First-principles data

Task: estimate the r²SCAN result for a (010) slab of Rh2B (Pnma, #62) (3.8 Å film).
Answer: mean distance to the nearest neighbour 2.041 Å, distance between the film's outermost nuclei 1.965 Å and shortest distance between two atoms 2.041 Å